We ran CCSD(T)//ωB97X-D3(BJ) on dissociative electron attachment to gas-phase TaO2(OH) yielding O⁻ and TaO(OH) (remark: not checked against measurements) and found that its thermochemical threshold energy at 0 K is 5.20 eV. When Ge on Ga's site in ZnInGaO4 (R3m) (ordered model, charge +1, no free-carrier scattering, 1e20 defects/cm³) is calculated with PBEsol (partly with r2SCAN force constants) + T-matrix and Boltzmann transport (remark: the same calculation in r2SCAN missed its lab check on dopants that give free carriers; the defect's scattering is probably a little low; the real, disordered material conducts heat much less well), the lattice thermal conductivity at 300 K (perpendicular to c) is 25.0 W/(m K) and the lattice thermal conductivity at 300 K (along c) is 18.3 W/(m K). We ran optB88-vdW//rev-vdW-DF2 on Ru(0001) with adsorbed BF (remark: the same calculation in rev-vdW-DF2 missed its lab check) and found that its formation energy (against BH3(g), HF(g) and H2(g)) is -2.84 eV. When a surface Ga atom (bonded to 3 N, and to O of the adsorbate; 0.1 Å above the adsorbate-free surface's top heavy atom) beside reacted MeOH (split into CH3O (on Ga) and H (on N)) on pristine GaN(10-10) (1.01 nm⁻² coverage) is calculated with r2SCAN+rVV10 (remark: other products may be lower), the shortest bond length Ga-N is 1.94 Å, the longest bond length Ga-N is 1.96 Å and the bond length Ga-O (to the adsorbate) is 1.80 Å. We ran r²SCAN on an O atom (bonded to 3 In at 2.02 to 2.39 Å) in In-Ga-O in the amorphous phase (In:Ga at. ratio 2:1) (non-defective cell, melt-quench realization 1) (remark: such values missed their lab check; a learned potential made the glass) and found that its quadrupole coupling C_Q of ¹⁷O is 5.52 MHz and its field-gradient asymmetry η is 0.81. When a slab model of the orthorhombic Pca21 ZrO2 (011) surface (free-standing, 8 cation layers) ([001] polar axis, NH groups replacing oxygen one for one, 1 per 38 Å² on each face, face polarity from the unrelaxed cut) is calculated with r2SCAN+rVV10 (remark: not checked against measurements; the film left that phase as it relaxed, and what it became depends on the search), the excess stress per face along the cell's 5.27 Å edge (positive if tensile) is -4.34 N/m, the excess stress per face perpendicular to the cell's 5.27 Å edge (positive if tensile) is 8.69 N/m and the magnitude of the shear excess stress per face along the cell's 5.27 Å edge is 0.02 N/m. We ran harmonic transition-state theory on RPBE//rev-vdW-DF2 on the reaction Co(acac)2* + H* → Co(acac)* + Hacac* on Si-terminated CoSi2(111) (Hacac: acetylacetone (enol), acac: acetylacetonate) (remark: a lower path, on which other bonds change too, may exist; only an estimate, as no saddle converged) and found that its log10 of the forward rate constant in s⁻¹ (200 °C, per site at unit coverages) is 10.3, its log10 of the forward rate constant in s⁻¹ (300 °C, per site at unit coverages) is 11.3, its log10 of the forward rate constant in s⁻¹ (400 °C, per site at unit coverages) is 12.0 and its log10 of the backward rate constant in s⁻¹ (300 °C, per site at unit coverages) is 4.9. When an In atom (bonded to 5 O at 2.04 to 2.24 Å) in amorphous indium gallium zinc oxide with an atomic ratio of In:Ga:Zn = 5:1:6 (non-defective cell, melt-quench realization 3) is calculated with HSE06 on r2SCAN geometries (remark: such values missed their lab check, which had only other elements; a learned potential made the glass), the quadrupole coupling C_Q of ¹¹⁵In is -155 MHz. When a Zn atom (bonded to 4 O; 3.68 Å from the defect) at an O vacancy holding one H (charge +1; as H on metal; the missing O was bonded to 1 In, 1 Ga and 1 Zn; nearest metals Ga at 1.9 Å, Zn at 2.3 Å, In at 2.6 Å, Zn at 3.0 Å and In at 3.5 Å) in amorphous indium gallium zinc oxide with an atomic ratio of In:Ga:Zn = 4:2:3 is calculated with r²SCAN (remark: such values missed their lab check; a learned potential made the glass), the quadrupole coupling C_Q of ⁶⁷Zn is 28.2 MHz and the field-gradient asymmetry η is 0.38. When the dipolar dissociation (DD) channel e⁻ + SiF2Br2 → F⁻ + [SiFBr2]⁺ + e⁻ (gas phase) is calculated with ωB97M-V//ωB97X-D3(BJ) (remark: not checked against measurements), the thermochemical threshold energy at 0 K is 11.14 eV. We ran TASK on an N vacancy near the SiO2/polar-GaN interfaces (1.3 Å inside GaN from interface 1, SiO2/GaN on the (0001) Ga face) (remark: one site in one model; a metastable level in HSE06; the defect moves or rebonds away from this site; includes a wider rearrangement of the stack; its rebonding leaves an atom further out short of a bond; the same calculation in HSE06 missed its lab check) and found that its transition level above valence band of GaN (+3/+2) is 1.44 eV and its transition level above valence band of GaN (+2/+1) is 1.22 eV. We ran optB88-vdW//rev-vdW-DF2 on the reaction Al(hfac)(CH3)2* → Al(CH3)2* + hfac* on Al-terminated θ-CuAl2(001) (hfac: hexafluoroacetylacetonate) (remark: this method puts whole depositions too far uphill; the surface itself rearranges) and found that its reaction energy (each species adsorbed separately) is 0.39 eV. We ran optB88-vdW//r2SCAN+rVV10 on the reaction Zr(NMe2)4 → C8H23N4Zr* + H* (by C-H scission; Zr(NMe2)4 = tetrakis(dimethylamido)zirconium) at a full inhibitor layer of acetic acid (bound by AcOH → C2H3O2* + ½ H2; 7.4 per nm²) on bare W(110) (1.48 nm² cell) (remark: not checked against measurements; the inhibitors move aside, over an unknown barrier) and found that its transition-state energy (relative to the separated reactants) is 2.03 eV, its activation barrier (from the adsorbed state) is 2.82 eV, its shift of the transition-state energy by the inhibitor (inhibited less uninhibited surface, each at its best site) is 5.12 eV and its reaction energy (from the separated reactants to the adsorbed products) is 0.83 eV. When CH3F adsorbed on bare RuAl(110) (coverage 1.00 per nm², intact) is calculated with r2SCAN+rVV10, the shortest bond from adsorbate F to surface Ru is 2.45 Å, the largest change in C-F bond length on adsorption is 0.024 Å and the largest change in C-H bond length on adsorption is -0.002 Å. When the gas-phase ion-pair formation e⁻ + GaMe2(SiMe3) → GaMe(SiMe3)⁺ + CH3⁻ + e⁻ is calculated with B2GP-PLYP-D3(BJ)//ωB97X-D3(BJ) (remark: not checked against measurements), the thermochemical threshold energy at 0 K is 8.51 eV. We ran scalar-relativistic r2SCAN on a pair of neutral Si and K atoms in vacuum (sign convention: + for a positive K end, state: lowest found) and found that its dipole moment (1.6 Å apart) is 6.16 D, its dipole moment (1.8 Å apart) is 6.40 D, its dipole moment (2 Å apart) is 6.64 D, its dipole moment (2.2 Å apart) is 6.35 D, its dipole moment (2.4 Å apart) is 7.42 D and its dipole moment (2.6 Å apart) is 8.21 D. We ran HSE on interstitial Fe next to interstitial H in diamond cubic Si (Fd-3m) (charge +1, spin 1, about Cs symmetry, nucleus: Fe with 9 Si at 2.30 to 2.83 Å, part of the defect and with the most spin) (remark: transition-metal guests' couplings missed their lab check; the orbital term is left out, and may be large) and found that its isotropic ⁵⁷Fe hyperfine coupling a is -19.1 MHz and its axial ⁵⁷Fe hyperfine coupling b (A∥ = a + 2b) is -2.78 MHz. We ran r2SCAN+rVV10 on wurtzite AlN with 2.08% Li and 4.17% Hf on the cation sublattice (stress-free, Al45Hf2LiN48 SQS supercell, one configuration, monodomain) (remark: this method missed its lab check) and found that its piezoelectric constant d33 is 6.8 pm/V, its piezoelectric constant d31 is -2.7 pm/V, its piezoelectric constant d15 is -2.7 pm/V and its piezoelectric constant d33,f of a clamped film (along c) is 5.05 pm/V. We ran scalar-relativistic PBE0 on a pair of neutral Ti and Mn atoms in vacuum (ΔE = E_pair − ΣE_atom, lowest electronic state identified) (remark: not checked against measurements) and found that its interaction energy (0.5 Å apart) is 1026.5 eV, its interaction energy (0.6 Å apart) is 527.3 eV, its interaction energy (0.7 Å apart) is 278.7 eV, its interaction energy (0.8 Å apart) is 153.2 eV, its interaction energy (0.9 Å apart) is 87.06 eV and its interaction energy (1 Å apart) is 49.83 eV. We ran harmonic transition-state theory on rev-vdW-DF2 on the dissociation of adsorbed MoCl2 into adsorbed MoCl and Cl on N-precovered Mo(110) (7.1 N atoms per nm²) (A = 1.12 nm²) (remark: this method missed its lab check on clean surfaces' barriers; the layer rearranges into a higher form than its reference, and a lower one may exist; the saddle has no imaginary mode on a rigid slab) and found that its log10 of the forward rate constant in s⁻¹ (200 °C) is 12.4, its log10 of the forward rate constant in s⁻¹ (300 °C) is 12.4, its log10 of the forward rate constant in s⁻¹ (400 °C) is 12.4 and its log10 of the backward rate constant in s⁻¹ (300 °C, per site at unit coverages) is 10.5. We ran ωB97M-V/SMD//B3LYP-D4 on the reaction of the SiO2 model cluster Si(OSiH3)F2-OSiH3 with two molecules of HF in water that breaks the Si–O bond (reactants plus 3 explicit H2O, preformed etchant complex conc. 1 M, associative mechanism) (remark: this method missed its lab check) and found that its electronic energy of the reactant complex relative to the separated reactants is -27.7 kJ/mol, its electronic energy of the first transition state relative to the separated reactants (Si-F forms) is -27.2 kJ/mol, its electronic energy of the first intermediate relative to the separated reactants (adduct) is -48.9 kJ/mol, its electronic energy of the second transition state relative to the separated reactants (2 H transfers) is -23.8 kJ/mol, its electronic energy of the second intermediate relative to the separated reactants (adduct) is -27.6 kJ/mol and its electronic energy of the third transition state relative to the separated reactants (Si-O breaks) is -22.7 kJ/mol. When an In atom (bonded to 5 O at 2.07 to 2.23 Å) in amorphous indium gallium zinc oxide with an atomic ratio of In:Ga:Zn = 3:2:1 (non-defective cell, melt-quench realization 1) is calculated with LAK on r2SCAN geometries (remark: such values missed their lab check, which had only other elements; a learned potential made the glass; the sign means little, as η is near 1), the quadrupole coupling C_Q of ¹¹⁵In is 240 MHz. When oxygen vacancy in amorphous In–Ga–Zn–O (In:Ga:Zn = 2:3:1) (averaged over O sites coordinated by 1 In, 1 Ga and 2 Zn) is calculated with r²SCAN (remark: a learned potential made the glass; not checked against measurements), the energy relative to the average O site (charge +2) is 0.02 eV. We ran r2SCAN-D4/SMD//B3LYP-D4 on the aqueous cleavage of the Si-O bond of Si(OH)3-OB(OH)3⁻ (a cluster model of borosilicate glass) by H3PO4 (3 further explicit waters, etchant at 1 mol/L, associative path) (remark: this method missed its lab check) and found that its Gibbs energy of the reactant complex relative to the separated reactants (25 °C) is -25.9 kJ/mol, its Gibbs energy of the first transition state relative to the separated reactants (Si-O forms, 25 °C) is 31.1 kJ/mol, its Gibbs energy of the first intermediate relative to the separated reactants (adduct, 25 °C) is 24.7 kJ/mol, its Gibbs energy of the second transition state relative to the separated reactants (H transfer, 25 °C) is 31.7 kJ/mol, its Gibbs energy of the second intermediate relative to the separated reactants (adduct, 25 °C) is 12.9 kJ/mol and its Gibbs energy of the third transition state relative to the separated reactants (Si-O breaks and H transfer, 25 °C) is 18.3 kJ/mol. When gaseous Rh(C5Me5)(CO)⁺ (doublet, cation of: carbonyl(pentamethylcyclopentadienyl)rhodium) is calculated with ωB97X-D3(BJ), the Hirshfeld charge on the Rh atom is 0.41 e, the Hirshfeld charge on the pentamethylcyclopentadienyl ligand is 0.52 e, the Hirshfeld charge on the carbonyl ligand is 0.07 e, the Hirshfeld spin population on the Rh atom is 0.58, the Hirshfeld spin population on the pentamethylcyclopentadienyl ligand is 0.34 and the Hirshfeld spin population on the carbonyl ligand is 0.07. When a Zn atom (bonded to 4 O; 3.54 Å from the defect) at an O vacancy holding one H (charge -1; as H on metal; the missing O was bonded to 1 In, 1 Ga and 2 Zn; nearest metals Zn at 2.0 Å, Ga at 2.0 Å, In at 2.1 Å, Zn at 2.3 Å and Zn at 3.4 Å) in amorphous In-Ga-Zn oxide (In:Ga:Zn = 1:1:2) is calculated with r²SCAN (remark: such values missed their lab check; a learned potential made the glass; it may ionize in a larger cell; metals trap two of the electrons, and in HSE06 such forms are almost never as stable as charge +1), the quadrupole coupling C_Q of ⁶⁷Zn is 25.6 MHz and the field-gradient asymmetry η is 0.87. We ran B2GP-PLYP-D3(BJ)//ωB97X-D3(BJ) on the gas-phase dissociative ionization e⁻ + InMe2(NHMe) → InMe2 + NHMe⁺ (rearranged) + 2 e⁻ (remark: not checked against measurements) and found that its thermochemical threshold energy at 0 K is 8.90 eV. When the gas-phase dissociative electron attachment e⁻ + AlMe3(py) → AlMe3⁻ + pyridine (py: pyridine) is calculated with r2SCAN-D4//ωB97X-D3(BJ) (remark: not checked against measurements), the thermochemical threshold energy at 0 K is 1.08 eV. When SiMe3Cl adsorbed on α-cristobalite SiO2(101) with 4.9 F per nm² (non-dissociative adsorption, θ = 0.61 nm⁻²) is calculated with r2SCAN+rVV10 (remark: not checked against measurements), the adsorption energy (negative if bound) is -0.45 eV. When the reaction Al(C2H5)2* → Al(C2H5)* + C2H5* on Al/Co-terminated CoAl(110) is calculated with r2SCAN+rVV10//rev-vdW-DF2 (remark: the same calculation in rev-vdW-DF2 missed its lab check; the slab's lower magnetic state isn't used), the activation barrier from the adsorbed reactant is 0.02 eV. We ran PBEsol + dilute-defect thermodynamics on Ta_{i} in tantalum trialuminide (Al3Ta) (I4/mmm) (D0₂₂ phase) (remark: not checked against measurements; a host atom left its site as it relaxed; may not be converged with the cell's size) and found that its effective formation energy at low temperature (stoichiometric crystal) is 5.33 eV. When an O vacancy with added H near the interface of amorphous Al2O3 on bixbyite In2O3(001) (5.2 Å into the amorphous Al2O3 from interface 1) is calculated with HISS (remark: one site in one model; shallow levels aren't counted; the passivant doesn't stay bonded at the defect; includes a wider rearrangement of the stack), the stable charge across the gap of bixbyite In2O3 is 3 e.